Relaxed structures from a DFT study of Ag on Ga's site in Ga7AlAs8 (F-43m)

They can include metastable forms and reference structures, such as a clean host or a free molecule. Learned potentials proposed many of the starting structures, and made any amorphous part.

A periodic cell (AgAl4As32Ga27, charge -2), relaxed in r2SCAN:
64
Lattice="0 11.3396 0 -11.3396 0 0 0 0 11.3396" pbc="T T T"
Ga -2.839 2.834 0.041
Al -0.007 5.662 0.002
Ga -8.507 8.501 0.041
Al -5.678 11.332 0.002
As -7.101 1.413 1.414
As -1.449 1.457 1.444
As -9.927 4.239 1.415
As -4.269 4.271 1.418
As -7.069 7.072 1.419
As -1.413 7.104 1.408
As -9.883 9.892 1.443
As -4.235 9.927 1.408
Ga -2.829 0.053 2.823
Ga -5.677 2.831 2.827
Ga -0.046 2.833 2.835
Ga -8.509 5.663 2.827
Ga -2.829 5.684 2.825
Ga -11.287 8.511 2.822
Ga -5.655 8.511 2.825
Ga -8.506 11.294 2.834
As -9.934 1.405 4.245
As -1.413 9.927 4.229
As -4.27 1.42 4.266
As -7.092 4.247 4.253
As -1.422 4.272 4.265
As -9.92 7.07 4.265
As -4.259 7.081 4.255
As -7.068 9.917 4.265
Ga -5.671 0.005 5.667
Ga -8.515 2.824 5.663
Ga -2.831 2.831 5.672
Ga -11.335 5.669 5.668
Al -5.677 5.663 5.671
Ga -8.509 8.508 5.672
Ga -2.829 8.511 5.651
Al -0.008 11.332 5.672
As -7.078 1.413 7.074
As -1.42 1.413 7.096
As -4.258 4.248 7.087
As -9.926 4.262 7.074
As -7.092 7.082 7.087
As -1.422 7.072 7.065
As -9.927 9.92 7.096
As -4.269 9.917 7.064
Ga -8.512 0.041 8.506
Ga -11.299 2.829 8.506
Ga -5.667 2.824 8.511
Ga -8.515 5.673 8.511
Ga -2.833 5.663 8.504
Ga -5.676 8.507 8.504
Ga -0.047 8.502 8.503
Ga -2.838 11.293 8.503
As -9.895 1.445 9.89
As -4.249 1.405 9.93
As -1.42 4.24 9.921
As -7.076 4.263 9.921
As -9.935 7.091 9.929
As -4.27 7.07 9.916
As -7.101 9.919 9.921
As -1.446 9.895 9.883
Ag -11.332 0.01 11.334
Ga -8.51 2.83 11.292
Ga -5.671 5.669 11.332
Ga -2.828 8.512 11.283

A periodic cell (AgAl4As32Ga27, atomic moments summing to 1.2 μB), relaxed in r2SCAN:
64
Lattice="0 11.3396 0 -11.3396 0 0 0 0 11.3396" pbc="T T T"
Al -0.01 5.661 0.003
Al -5.679 11.329 0.003
Ag -0.005 11.335 0
As -7.093 1.422 1.402
As -9.918 4.247 1.403
As -4.257 4.256 1.421
As -7.083 7.082 1.421
As -1.42 7.084 1.414
As -4.256 9.92 1.415
As -1.477 1.442 1.478
As -9.899 9.863 1.478
Ga -8.502 0.013 2.832
Ga -2.852 0 2.848
Ga -11.326 2.838 2.833
Ga -5.676 2.832 2.828
Ga -8.507 5.664 2.828
Ga -2.836 5.678 2.831
Ga -5.662 8.505 2.831
Ga 0 8.487 2.848
As -7.088 4.252 4.248
As -9.931 1.408 4.263
As -4.265 1.421 4.26
As -1.426 4.257 4.253
As -9.92 7.074 4.26
As -4.262 7.079 4.259
As -7.083 9.914 4.254
As -1.42 9.92 4.251
Ga -5.672 0.015 5.666
Ga -8.502 2.838 5.663
Ga -2.833 2.833 5.672
Ga -11.325 5.667 5.666
Al -5.676 5.665 5.672
Ga -8.507 8.506 5.671
Ga -2.834 8.505 5.659
Al -0.01 11.329 5.676
As -7.076 1.422 7.071
As -1.409 1.423 7.09
As -9.918 4.264 7.071
As -4.252 4.253 7.084
As -7.088 7.089 7.085
As -1.423 7.08 7.077
As -9.916 9.93 7.09
As -4.259 9.916 7.077
Ga -8.501 0.044 8.498
Ga -2.836 0.011 8.499
Ga -11.296 2.839 8.498
Ga -5.668 2.838 8.497
Ga -8.501 5.671 8.497
Ga -2.833 5.666 8.503
Ga -11.329 8.505 8.499
Ga -5.673 8.507 8.504
As -9.899 1.441 9.893
As -4.266 1.41 9.925
As -1.411 4.245 9.912
As -7.075 4.264 9.914
As -9.929 7.075 9.925
As -4.266 7.073 9.917
As -7.095 9.929 9.912
As -1.479 9.861 9.892
Ga -8.502 2.838 11.291
Ga -2.834 2.835 11.325
Ga -5.672 5.668 11.323
Ga -8.505 8.506 11.325
Ga -2.852 8.488 11.334

A periodic cell (AgAl4As32Ga27, charge +2), relaxed in r2SCAN:
64
Lattice="0 11.3396 0 -11.3396 0 0 0 0 11.3396" pbc="T T T"
Al -0.011 5.667 0.019
Ga -2.852 8.488 0.016
Al -5.673 11.329 0.019
Ag -0.014 11.327 0.022
As -7.093 1.426 1.409
As -9.914 4.247 1.409
As -4.255 4.256 1.436
As -7.083 7.085 1.436
As -1.42 7.085 1.429
As -4.254 9.92 1.429
As -1.482 1.433 1.498
As -9.907 9.858 1.498
Ga -8.496 0.042 2.841
Ga -11.298 2.844 2.841
Ga -5.674 2.838 2.835
Ga -8.502 5.666 2.834
Ga -2.832 5.683 2.839
Ga -5.657 8.508 2.839
Ga -0.01 8.485 2.867
Ga -2.855 11.33 2.868
As -9.928 1.411 4.28
As -4.263 1.428 4.27
As -7.088 4.252 4.255
As -1.429 4.257 4.262
As -9.912 7.076 4.27
As -4.262 7.077 4.269
As -7.083 9.911 4.262
As -1.42 9.92 4.267
Ga -5.668 0.032 5.676
Ga -8.493 2.847 5.673
Ga -2.827 2.838 5.681
Ga -11.308 5.671 5.677
Al -5.672 5.668 5.68
Ga -8.502 8.513 5.681
Ga -2.833 8.507 5.665
Al -0.01 11.33 5.685
As -7.074 1.428 7.082
As -1.403 1.427 7.1
As -9.912 4.265 7.082
As -4.249 4.252 7.094
As -7.088 7.091 7.094
As -1.43 7.083 7.09
As -9.913 9.937 7.1
As -4.257 9.91 7.09
Ga -8.496 0.049 8.503
Ga -2.832 0.04 8.502
Ga -11.291 2.845 8.503
Ga -5.664 2.846 8.502
Ga -8.493 5.676 8.502
Ga -2.827 5.665 8.511
Ga -11.3 8.508 8.502
Ga -5.675 8.513 8.512
As -9.914 1.426 9.919
As -4.27 1.411 9.938
As -1.401 4.245 9.922
As -7.076 4.263 9.919
As -9.929 7.07 9.937
As -4.262 7.078 9.92
As -7.095 9.938 9.922
As -1.483 9.857 9.907
Ga -8.497 2.843 11.302
Ga -2.828 2.841 11.311
Ga -5.669 5.671 11.317
Ga -8.499 8.512 11.311

A periodic cell (AgAl4As32Ga27, charge -1, atomic moments summing to 0.6 μB), relaxed in r2SCAN:
64
Lattice="0 11.3396 0 -11.3396 0 0 0 0 11.3396" pbc="T T T"
Ag -11.333 0.009 0.001
Ga -2.854 2.86 0.022
Ga -8.482 8.483 0.016
As -7.097 1.422 1.4
As -1.487 1.453 1.418
As -9.92 4.242 1.403
As -4.273 4.277 1.417
As -7.063 7.068 1.415
As -1.412 7.089 1.414
As -9.889 9.848 1.415
As -4.249 9.929 1.414
Ga -2.841 0.044 2.827
Ga -5.677 2.837 2.826
Ga -0.028 2.832 2.81
Ga -8.503 5.664 2.824
Ga -2.835 5.681 2.83
Ga -11.301 8.498 2.827
Ga -5.66 8.507 2.828
Ga -8.513 11.32 2.804
As -9.94 1.402 4.228
As -7.091 4.25 4.25
As -7.08 9.921 4.249
As -1.413 9.928 4.223
As -4.271 1.425 4.262
As -1.421 4.264 4.252
As -9.916 7.069 4.26
As -4.255 7.087 4.258
Ga -8.514 2.825 5.65
Ga -5.67 0.015 5.666
Ga -2.832 2.836 5.667
Ga -11.327 5.671 5.666
Al -5.673 5.667 5.667
Ga -8.505 8.508 5.665
Ga -2.822 8.518 5.651
Al -0.009 11.331 5.662
As -7.077 1.422 7.065
As -1.407 1.424 7.085
As -9.918 4.262 7.063
As -4.255 4.252 7.08
As -7.087 7.086 7.079
As -1.42 7.085 7.074
As -9.915 9.933 7.084
As -4.253 9.92 7.075
Ga -8.499 0.044 8.499
Ga -2.828 0.01 8.508
Ga -11.295 2.841 8.499
Ga -5.665 2.832 8.5
Ga -8.507 5.673 8.497
Ga -2.831 5.667 8.5
Ga -11.329 8.507 8.504
Ga -5.672 8.509 8.499
As -9.895 1.443 9.877
As -4.259 1.416 9.93
As -1.419 4.244 9.91
As -7.075 4.265 9.906
As -9.924 7.076 9.927
As -4.264 7.076 9.91
As -7.095 9.921 9.909
As -1.466 9.865 9.889
Ga -8.505 2.837 11.283
Ga -5.67 5.669 11.326
Al -0.009 5.658 11.336
Ga -2.845 8.494 11.329
Al -5.68 11.33 11.335

A periodic cell (AgAl4As32Ga27, charge +1, atomic moments summing to 0.6 μB), relaxed in r2SCAN:
64
Lattice="0 11.3396 0 -11.3396 0 0 0 0 11.3396" pbc="T T T"
Al -0.011 5.662 0.004
Ga -2.859 8.482 0.009
Al -5.678 11.328 0.004
Ag -0.013 11.328 0.005
As -7.096 1.421 1.399
As -9.919 4.244 1.4
As -4.263 4.26 1.425
As -7.08 7.077 1.425
As -1.422 7.08 1.416
As -4.26 9.918 1.416
As -1.494 1.435 1.461
As -9.905 9.846 1.46
Ga -8.503 0.023 2.826
Ga -11.317 2.837 2.826
Ga -5.675 2.835 2.829
Ga -8.505 5.664 2.83
Ga -2.836 5.681 2.835
Ga -5.659 8.504 2.835
Ga -0.003 8.486 2.848
Ga -2.853 11.337 2.848
As -7.09 4.25 4.247
As -1.431 4.251 4.248
As -7.089 9.91 4.248
As -1.418 9.922 4.248
As -9.935 1.405 4.257
As -4.264 1.421 4.258
As -9.919 7.075 4.258
As -4.262 7.078 4.263
Ga -5.669 0.025 5.667
Ga -8.5 2.84 5.662
Ga -2.829 2.833 5.675
Ga -11.315 5.67 5.667
Al -5.675 5.667 5.675
Ga -8.507 8.51 5.674
Ga -2.829 8.511 5.658
Al -0.01 11.329 5.676
As -7.079 1.421 7.069
As -1.406 1.423 7.091
As -9.919 4.261 7.069
As -4.252 4.25 7.083
As -7.09 7.09 7.085
As -1.427 7.083 7.079
As -9.916 9.934 7.091
As -4.256 9.913 7.079
Ga -8.497 0.046 8.501
Ga -2.831 0.035 8.508
Ga -11.295 2.842 8.501
Ga -5.669 2.842 8.495
Ga -8.497 5.671 8.495
Ga -2.829 5.666 8.504
Ga -11.305 8.509 8.507
Ga -5.673 8.511 8.505
As -9.91 1.431 9.9
As -4.272 1.415 9.927
As -1.412 4.244 9.912
As -7.075 4.264 9.91
As -9.924 7.068 9.926
As -4.267 7.072 9.909
As -7.097 9.928 9.911
As -1.49 9.85 9.898
Ga -8.498 2.842 11.292
Ga -2.842 2.85 11.323
Ga -5.67 5.669 11.324
Ga -8.49 8.498 11.324

A periodic cell (AgAl4As32Ga27, charge -2), relaxed in r2SCAN:
64
Lattice="0 11.3396 0 -11.3396 0 0 0 0 11.3396" pbc="T T T"
Ga -8.502 2.876 0.002
Al -11.309 5.658 0.01
Ga -5.666 5.663 0.005
Ga -8.512 8.503 0.001
Ga -2.828 8.502 -0.001
Al -5.68 11.336 0.004
As -7.095 1.415 1.417
As -1.437 1.396 1.381
As -9.871 4.299 1.369
As -4.234 4.251 1.417
As -7.071 7.101 1.418
As -1.418 7.076 1.42
As -9.921 9.937 1.415
As -4.265 9.908 1.407
Ga -2.824 0.01 2.773
Ga -5.667 2.837 2.831
Ag -11.303 2.851 2.817
Ga -8.502 5.667 2.791
Ga -11.336 8.507 2.83
Ga -5.66 8.505 2.826
Ga -8.503 0.004 2.882
Ga -2.835 5.675 2.886
As -4.229 1.424 4.244
As -1.411 9.942 4.242
As -9.882 1.374 4.294
As -7.095 4.251 4.252
As -1.436 4.288 4.271
As -9.923 7.075 4.251
As -4.275 7.101 4.264
As -7.062 9.908 4.25
Al -11.297 0.005 5.662
Ga -5.656 0.011 5.657
Ga -8.502 2.786 5.664
Ga -2.824 2.895 5.657
Al -5.681 5.663 5.67
Ga -0.049 5.672 5.667
Ga -8.505 8.505 5.661
Ga -2.826 8.516 5.655
As -7.061 1.418 7.1
As -1.411 1.426 7.065
As -9.921 4.253 7.07
As -4.265 4.261 7.099
As -7.09 7.087 7.089
As -1.418 7.11 7.1
As -9.92 9.912 7.095
As -4.247 9.928 7.08
Ga -8.506 0.007 8.502
Ga -2.826 0.013 8.491
Ga -11.336 2.837 8.501
Ga -5.66 2.842 8.502
Ga -8.512 5.666 8.505
Ga -2.827 5.668 8.506
Ga -11.325 8.505 8.503
Ga -5.666 8.508 8.5
As -9.923 1.416 9.933
As -4.274 1.404 9.907
As -1.418 4.248 9.932
As -7.071 4.25 9.907
As -9.934 7.088 9.92
As -4.253 7.084 9.923
As -7.091 9.92 9.92
As -1.419 9.908 9.898
Ga -0.049 0 11.336
Ga -2.835 2.781 11.333

A periodic cell (AgAl4As32Ga27, atomic moments summing to 1.2 μB), relaxed in r2SCAN:
64
Lattice="0 11.3396 0 -11.3396 0 0 0 0 11.3396" pbc="T T T"
Al -5.676 0.001 0.006
Al -11.301 5.668 0
Ga -2.828 8.504 0.001
As -7.09 1.43 1.409
As -1.47 1.363 1.391
As -9.883 4.289 1.379
As -4.254 4.255 1.412
As -7.07 7.104 1.408
As -1.405 7.082 1.409
As -9.919 9.919 1.413
As -4.261 9.912 1.408
Ga -8.5 0.01 2.824
Ag -11.319 2.835 2.83
Ga -5.669 2.835 2.833
Ga -8.496 5.676 2.786
Ga -2.83 5.677 2.826
Ga -5.663 8.505 2.817
Ga 0 8.505 2.833
Ga -2.848 11.324 2.825
As -7.09 4.26 4.237
As -9.914 7.083 4.239
As -1.418 9.921 4.248
As -9.893 1.346 4.325
As -4.251 1.417 4.25
As -1.468 4.274 4.306
As -4.261 7.087 4.26
As -7.078 9.918 4.254
Ga -5.663 0.004 5.664
Ga -8.498 2.845 5.661
Ga -2.848 2.842 5.683
Ga -11.328 5.676 5.665
Al -5.676 5.662 5.667
Ga -8.503 8.504 5.664
Ga -2.833 8.508 5.66
Al -0.005 11.315 5.691
As -7.078 1.413 7.09
As -1.417 1.42 7.086
As -9.919 4.254 7.089
As -4.26 4.259 7.095
As -7.084 7.088 7.081
As -1.421 7.096 7.09
As -9.914 9.913 7.094
As -4.25 9.922 7.086
Ga -8.503 0.002 8.505
Ga -2.832 0.009 8.499
Ga -0.001 2.835 8.504
Ga -5.662 2.852 8.502
Ga -8.498 5.681 8.504
Ga -2.829 5.669 8.504
Ga -11.313 8.504 8.503
Ga -5.668 8.508 8.499
As -9.913 1.428 9.925
As -4.262 1.408 9.919
As -7.071 4.258 9.904
As -1.407 4.26 9.925
As -9.923 7.092 9.915
As -4.248 7.091 9.919
As -7.082 9.925 9.919
As -1.421 9.917 9.911
Ga -11.329 0.004 11.331
Ga -2.832 2.842 11.329
Ga -8.497 2.881 11.332
Ga -5.668 5.678 11.33
Ga -8.498 8.504 11.326

A periodic cell (AgAl4As32Ga27, charge +2), relaxed in r2SCAN:
64
Lattice="0 11.3396 0 -11.3396 0 0 0 0 11.3396" pbc="T T T"
Al -5.688 0.003 0.006
Al -11.307 5.668 0
Ga -2.834 8.503 0.002
As -7.101 1.436 1.41
As -1.493 1.355 1.403
As -4.268 4.25 1.418
As -9.915 4.263 1.403
As -7.085 7.099 1.407
As -1.41 7.082 1.412
As -9.931 9.913 1.419
As -4.271 9.91 1.406
Ga -8.505 0.017 2.804
Ga -5.678 2.833 2.837
Ag -0.013 2.82 2.848
Ga -8.505 5.676 2.786
Ga -2.838 5.683 2.806
Ga -5.672 8.504 2.803
Ga -0.014 8.508 2.838
Ga -2.867 11.317 2.841
As -7.102 4.258 4.234
As -9.925 7.081 4.235
As -1.431 9.918 4.25
As -9.91 1.341 4.335
As -4.267 1.416 4.253
As -1.492 4.261 4.319
As -4.27 7.088 4.266
As -7.091 9.916 4.261
Ga -5.672 0.005 5.664
Ga -2.87 2.828 5.696
Ga -8.503 2.867 5.659
Ga -11.316 5.679 5.663
Al -5.687 5.664 5.666
Ga -8.511 8.503 5.664
Ga -2.839 8.51 5.658
Al -0.031 11.31 5.701
As -7.09 1.407 7.093
As -1.432 1.419 7.093
As -9.931 4.251 7.098
As -4.272 4.264 7.099
As -7.095 7.089 7.084
As -1.437 7.093 7.091
As -9.92 9.912 7.096
As -4.264 9.918 7.09
Ga -8.511 0.005 8.507
Ga -2.84 0.01 8.499
Ga -0.013 2.831 8.502
Ga -5.673 2.866 8.506
Ga -8.502 5.687 8.505
Ga -2.834 5.67 8.506
Ga -11.308 8.504 8.506
Ga -5.676 8.51 8.499
As -9.924 1.432 9.928
As -4.271 1.401 9.92
As -7.083 4.262 9.909
As -1.411 4.258 9.924
As -9.928 7.09 9.919
As -4.258 7.088 9.921
As -7.096 9.923 9.919
As -1.437 9.916 9.915
Ga -11.318 0.007 11.331
Ga -8.504 2.885 11.332
Ga -2.839 2.863 11.321
Ga -5.675 5.681 11.329
Ga -8.503 8.506 11.323

A periodic cell (AgAl4As32Ga27, charge -1, atomic moments summing to 0.6 μB), relaxed in r2SCAN:
64
Lattice="0 11.3396 0 -11.3396 0 0 0 0 11.3396" pbc="T T T"
Ga -11.328 0.008 0.009
Al -5.676 0.001 0.008
Ga -2.835 2.842 -0.001
Ga -8.495 2.881 0.002
Al -11.304 5.667 0.009
Ga -2.826 8.503 0.003
As -7.093 1.417 1.413
As -1.472 1.374 1.388
As -9.883 4.29 1.371
As -4.256 4.265 1.419
As -7.07 7.105 1.412
As -1.416 7.079 1.415
As -9.908 9.922 1.421
As -4.258 9.915 1.409
Ag -11.316 2.841 2.834
Ga -5.672 2.835 2.829
Ga -8.499 5.67 2.786
Ga -5.658 8.505 2.829
Ga 0 8.504 2.829
Ga -2.843 11.331 2.827
Ga -2.853 5.698 2.865
Ga -8.477 11.328 2.869
As -7.094 4.255 4.243
As -9.917 7.079 4.24
As -9.886 1.337 4.274
As -4.249 1.424 4.255
As -1.484 4.284 4.254
As -4.278 7.102 4.268
As -7.058 9.901 4.256
As -1.41 9.926 4.253
Ga -8.505 2.803 5.642
Ga -0.018 5.663 5.647
Ga -5.66 0.001 5.668
Ga -2.838 2.876 5.667
Al -5.681 5.664 5.671
Ga -8.502 8.502 5.665
Ga -2.833 8.512 5.663
Al -11.307 11.332 5.67
As -7.074 1.415 7.091
As -1.409 1.426 7.065
As -9.923 4.244 7.064
As -4.264 4.261 7.098
As -7.089 7.086 7.087
As -1.419 7.095 7.088
As -9.917 9.911 7.096
As -4.245 9.927 7.093
Ga -8.503 0.003 8.505
Ga -2.82 0.02 8.495
Ga -11.338 2.836 8.498
Ga -5.659 2.845 8.503
Ga -8.509 5.668 8.498
Ga -2.829 5.669 8.506
Ga -11.318 8.506 8.504
Ga -5.667 8.507 8.501
As -9.912 1.429 9.926
As -4.259 1.409 9.92
As -7.073 4.253 9.901
As -1.406 4.259 9.925
As -9.93 7.088 9.914
As -4.25 7.089 9.92
As -7.084 9.923 9.92
As -1.418 9.924 9.915
Ga -5.673 5.674 11.333
Ga -8.503 8.501 11.33

A periodic cell (AgAl4As32Ga27, charge +1, atomic moments summing to 0.6 μB), relaxed in r2SCAN:
64
Lattice="0 11.3396 0 -11.3396 0 0 0 0 11.3396" pbc="T T T"
Ga -11.304 0.01 0
Al -5.673 0.006 0.008
Al -11.3 5.67 0.006
Ga -2.823 8.505 0.002
As -7.092 1.428 1.409
As -1.483 1.354 1.395
As -9.895 4.274 1.389
As -4.263 4.26 1.414
As -7.072 7.104 1.404
As -1.407 7.082 1.41
As -9.914 9.912 1.415
As -4.261 9.909 1.404
Ga -8.485 0.002 2.825
Ag -11.333 2.827 2.837
Ga -5.667 2.833 2.833
Ga -8.493 5.679 2.785
Ga -2.838 5.692 2.826
Ga -5.662 8.505 2.817
Ga -0.002 8.507 2.833
Ga -2.855 11.318 2.839
As -7.092 4.259 4.232
As -9.915 7.082 4.233
As -1.419 9.917 4.248
As -9.9 1.332 4.306
As -4.258 1.414 4.252
As -1.487 4.268 4.291
As -4.266 7.093 4.264
As -7.074 9.912 4.257
Ga -5.661 0.002 5.67
Ga -2.851 2.838 5.685
Ga -8.497 2.852 5.651
Ga -11.315 5.675 5.659
Al -5.675 5.664 5.668
Ga -8.5 8.505 5.667
Ga -2.832 8.512 5.663
Al -0.008 11.315 5.692
As -7.083 1.41 7.085
As -1.416 1.422 7.083
As -9.922 4.247 7.083
As -4.259 4.26 7.094
As -7.086 7.086 7.081
As -1.425 7.091 7.085
As -9.913 9.915 7.093
As -4.25 9.921 7.093
Ga -8.501 0.005 8.507
Ga -2.825 0.016 8.501
Ga -0.002 2.834 8.503
Ga -5.661 2.863 8.503
Ga -8.496 5.683 8.501
Ga -2.823 5.668 8.507
Ga -11.299 8.505 8.504
Ga -5.667 8.51 8.501
As -9.913 1.433 9.923
As -4.26 1.408 9.918
As -7.075 4.259 9.903
As -1.402 4.259 9.925
As -9.923 7.087 9.915
As -4.247 7.09 9.914
As -7.082 9.927 9.917
As -1.422 9.918 9.912
Ga -8.493 2.883 11.337
Ga -2.829 2.864 11.336
Ga -5.668 5.684 11.326
Ga -8.492 8.505 11.322

A periodic cell (AgAl8As64Ga55, atomic moments summing to 1.2 μB), relaxed in r2SCAN:
128
Lattice="-11.3396 0 11.3396 0 11.3396 11.3396 -11.3396 11.3396 0" pbc="T T T"
Ga -0.013 0.016 0.008
Ga -8.509 8.516 0.007
As -1.475 1.426 1.355
As -4.254 4.251 1.406
As -7.086 7.094 1.42
As -9.925 9.942 1.427
Ga -2.823 0.009 2.822
Ga -5.668 2.839 2.833
Ga -8.504 5.67 2.833
Ga -2.842 5.667 2.833
Ga -11.341 8.513 2.837
Ga -8.512 11.356 2.869
As -4.251 1.419 4.248
As -4.258 7.097 4.249
As -7.082 4.259 4.254
As -1.467 4.296 4.289
As -9.919 7.091 4.251
As -12.741 9.944 4.254
As -7.08 9.922 4.257
As -9.863 12.752 4.314
Ga -8.5 2.837 5.665
Ga -11.339 5.675 5.668
Al -5.671 5.68 5.665
Ga -14.163 8.518 5.663
Ga -8.502 8.509 5.671
Ga -17.005 11.337 5.669
Al -11.304 11.357 5.667
Ga -8.481 14.141 5.69
Ga -14.177 14.164 5.681
Ga -11.335 16.997 5.672
As -7.087 1.414 7.086
As -9.923 4.251 7.081
As -4.26 4.265 7.09
As -12.756 7.093 7.086
As -7.086 7.089 7.089
As -1.416 7.092 7.091
As -15.594 9.919 7.091
As -9.918 9.923 7.086
As -4.244 9.922 7.079
As -7.063 12.748 7.106
As -12.749 12.754 7.087
As -9.912 15.585 7.086
Ga -11.343 2.841 8.509
Ga -8.507 5.671 8.499
Ga -17.012 8.5 8.51
Ga -11.333 8.513 8.495
Ga -5.666 8.51 8.5
Ga -14.168 11.337 8.502
Ga -8.499 11.335 8.501
Ga -17 14.158 8.501
Ga -11.339 14.177 8.503
Ga -5.665 14.165 8.499
Ga -14.168 17.008 8.508
Ga -8.503 17.006 8.507
As -9.921 1.418 9.917
As -12.764 4.254 9.922
As -7.072 4.258 9.909
As -15.588 7.084 9.923
As -9.92 7.101 9.906
As -4.252 7.091 9.92
As -18.422 9.926 9.928
As -12.755 9.918 9.922
As -7.083 9.919 9.925
As -1.418 9.924 9.918
As -4.271 12.75 9.899
As -15.587 12.753 9.922
As -9.918 12.757 9.917
As -12.75 15.597 9.926
As -7.08 15.588 9.918
As -9.918 18.433 9.923
Al -11.341 5.682 11.32
Ga -14.175 8.506 11.344
Ga -8.507 8.506 11.338
Al -17.011 11.346 11.344
Ga -11.338 11.342 11.334
Al -5.671 11.345 11.334
Ga -19.832 14.165 11.334
Ga -14.169 14.176 11.335
Ga -8.502 14.177 11.337
Ga -2.859 14.154 11.309
Ga -17.002 17.009 11.343
Al -11.338 17.02 11.338
Ga -5.674 17.011 11.339
Ga -14.171 19.846 11.34
As -9.876 4.31 12.686
As -4.254 9.927 12.746
As -9.923 15.598 12.749
As -12.759 7.083 12.755
As -7.074 7.098 12.756
As -15.597 9.926 12.755
As -9.924 9.925 12.757
As -18.428 12.754 12.766
As -12.756 12.756 12.757
As -7.084 12.759 12.754
As -15.585 15.591 12.757
As -12.755 18.43 12.757
Ga -17.009 8.513 14.178
Ga -11.341 8.498 14.172
Ga -14.176 11.336 14.175
Ga -8.499 11.343 14.172
Ag -22.658 14.162 14.173
Ga -17.015 14.18 14.176
Ga -11.334 14.178 14.171
Ga -19.834 16.994 14.177
Ga -14.17 17.013 14.175
Ga -16.997 19.851 14.18
As -9.919 7.082 15.589
As -12.748 9.926 15.591
As -7.086 9.92 15.593
As -15.591 12.762 15.588
As -9.919 12.758 15.59
As -18.421 15.588 15.607
As -12.755 15.591 15.593
As -15.584 18.433 15.594
Ga -14.168 8.504 17
Ga -17.006 11.344 17.007
Al -11.339 11.347 17.007
Ga -14.177 14.176 17.014
Al -17.007 17.015 17.006
Ga -19.844 19.841 17.013
As -9.927 9.924 18.42
As -12.754 12.76 18.426
As -15.6 15.595 18.422
As -18.426 18.424 18.428
Ga -14.173 11.344 19.841
Ga -14.174 17.004 19.837
Ga -22.673 19.848 19.846
Ga -19.844 22.67 19.845

A periodic cell (AgAl8As64Ga55, charge +2), relaxed in r2SCAN:
128
Lattice="-11.3396 0 11.3396 0 11.3396 11.3396 -11.3396 11.3396 0" pbc="T T T"
As -1.495 1.45 1.335
As -4.266 4.255 1.402
As -7.091 7.098 1.416
As -9.925 9.953 1.426
Ga -2.83 0.013 2.839
Ga -2.84 5.655 2.817
Ga -11.339 8.515 2.836
As -7.086 4.261 4.25
As -9.92 7.097 4.247
As -4.255 7.098 4.25
As -12.74 9.956 4.249
As -4.262 1.424 4.251
As -1.483 4.275 4.303
As -7.076 9.929 4.255
As -9.851 12.788 4.316
Ga -8.503 2.839 5.662
Ga -11.338 5.676 5.664
Al -5.675 5.676 5.66
Ga -14.164 8.518 5.662
Ga -8.507 8.513 5.664
Al -11.318 11.369 5.668
Ga -14.202 14.15 5.704
Ga -8.458 14.159 5.704
Ga -11.319 16.983 5.669
As -7.088 1.421 7.082
As -9.921 4.259 7.078
As -4.267 4.277 7.098
As -12.754 7.098 7.08
As -7.085 7.101 7.081
As -1.416 7.092 7.088
As -15.588 9.928 7.085
As -9.917 9.933 7.085
As -4.243 9.92 7.077
As -12.754 12.762 7.095
As -7.051 12.75 7.114
As -9.906 15.59 7.097
Ga -8.505 5.674 8.49
Ga -17.009 8.505 8.504
Ga -11.341 8.509 8.497
Ga -5.668 8.506 8.5
Ga -14.172 11.334 8.509
Ga -8.504 11.338 8.504
Ga -17.001 14.15 8.501
Ga -11.338 14.177 8.509
Ga -14.164 17.002 8.511
As -9.916 1.426 9.904
As -12.762 4.259 9.905
As -7.066 4.275 9.901
As -15.59 7.093 9.917
As -9.915 7.096 9.909
As -4.243 7.102 9.918
As -18.422 9.932 9.923
As -12.754 9.921 9.923
As -7.084 9.922 9.922
As -1.42 9.931 9.913
As -4.279 12.748 9.886
As -15.585 12.76 9.924
As -9.918 12.761 9.921
As -12.747 15.6 9.928
As -7.085 15.598 9.92
As -9.917 18.436 9.927
Ga -11.332 0.023 11.341
Al -11.346 5.663 11.321
Ga -19.843 8.52 11.34
Ga -14.171 8.497 11.339
Ga -8.508 8.503 11.337
Al -17.002 11.339 11.337
Ga -11.337 11.339 11.335
Al -5.676 11.349 11.337
Ga -19.809 14.151 11.311
Ga -14.167 14.177 11.337
Ga -8.503 14.178 11.339
Ga -16.992 17.008 11.34
Al -11.336 17.019 11.341
Ga -14.163 19.849 11.348
As -9.857 4.285 12.674
As -7.076 7.095 12.746
As -15.586 9.927 12.748
As -4.254 9.934 12.743
As -12.751 7.079 12.754
As -9.921 9.925 12.754
As -18.413 12.764 12.757
As -12.751 12.762 12.753
As -7.088 12.762 12.755
As -15.582 15.598 12.756
As -9.921 15.601 12.75
As -12.749 18.437 12.758
Ag -11.331 2.833 14.164
Ga -17.004 8.509 14.155
Ga -11.338 8.496 14.168
Ga -14.168 11.336 14.166
Ga -8.503 11.34 14.17
Ga -19.842 11.364 14.185
Ga -17 14.179 14.173
Ga -11.331 14.177 14.169
Ga -5.676 14.179 14.171
Ga -19.834 16.979 14.183
Ga -14.166 17.014 14.172
Ga -8.505 17.009 14.17
Ga -17 19.846 14.188
As -9.921 7.077 15.58
As -12.745 9.929 15.584
As -7.089 9.923 15.589
As -15.58 12.763 15.586
As -9.916 12.762 15.586
As -18.406 15.595 15.601
As -12.75 15.599 15.586
As -15.579 18.437 15.589
Ga -14.158 8.502 16.991
Ga -16.998 11.345 17
Al -11.334 11.346 17.001
Ga -14.17 14.183 17.006
Al -17 17.023 17.009
Ga -19.842 19.833 17.008
Ga -17.012 22.669 17.012
As -9.92 9.926 18.411
As -12.752 12.763 18.415
As -15.59 15.606 18.416
As -18.423 18.432 18.425
Ga -14.165 11.347 19.831
Ga -17.001 14.187 19.837
Ga -11.341 14.181 19.835
Ga -19.836 17.017 19.848
Ga -14.176 17.012 19.834
Ga -22.654 19.847 19.841
Ga -19.839 22.665 19.836
Ga -14.218 14.174 22.622
Ga -17.015 17.018 22.671
